Calculated properties

Calculations on trigonal Cs2NaVI6 (P-3m1) with r2SCAN meta-GGA yield a lattice constant a of 8.227 angstrom, a cell length c of 7.368 angstrom, a density ρ of 4.234 g/cm3, a mean NN distance of 3.085 angstrom, a min. Na–1NN distance of 3.105 angstrom and a longest Na bond length in the first coordination shell of 3.105 angstrom. With r2SCAN+D3(BJ), we obtain for trigonal W3TaS2Se4Te2 (P3m1) a formation energy from the elements of -0.6 eV per atom. With GGA-PBEsol, we obtain for Cr2Co2C (R-3m) an average volume per atom of 10 Å³/atom. With optPBE-vdW, we obtain for D022 VPd3 (I4/mmm) (remark: not the ground state) an electronic DOS in a window of about ±0.2 eV centered on the Fermi energy of 0.862 states/eV per atom, a mean magnitude of the group velocity on the Fermi surface of 2.875 10⁵ m/s, a spin polarisation in the vicinity of the Fermi level of 37.39 % and a maximum spin magnetic moment on a single atom of 0.681 Bohr magnetons. Calculations on orthorhombic LuNiSi2 (Cmcm) with r2SCAN meta-GGA yield a theoretical energy band gap of 0.0 eV. Calculations on rhombohedral In3Ga4Sb4As3 (R3m) (biaxially strained by +1.2% in the (0001) plane) with r2SCAN meta-GGA yield a strain energy per atom of 2.778 meV atom⁻¹ and a half-trace of the in-plane stress tensor (compression negative) of 1.312 GPa. With r2SCAN+SOC, we obtain for tetragonal CeIrAl4Ga2 (P4/mmm) (+6.75% [110]/[001] shear strain) an electronic DOS in a window of about ±0.2 eV centered on the Fermi energy of 0.852 states/eV per atom. With GGA-PBEsol, we obtain for Cd4HgZnTe6 (P3m1) (remark: doubtful: the gap is so narrow that the bands may be inverted) an electron band mass of 0.03 m₀. With HSE06 hybrid DFT, we obtain for HfV5Cr2 (I4/mmm) a theoretical energy band gap of 0.0 eV. Calculations on tetragonal Pd3FePt4 (P4/mmm) (constrained to the Mn3FePt4 lattice) with OFR2 yield a net magnetization of 0.5 μB/atom. With r2SCAN meta-GGA, we obtain for orthorhombic Pd2Pt4Ge3 (Amm2) (+1% uniaxial strain parallel to [010]) an average volume per atom of 15 Å³/atom. With PET-MAD-S 1.6 (machine-learned potential), we obtain for orthorhombic La2YBiSb (Pmc21) a formation energy from the elements of -1.1 eV per atom.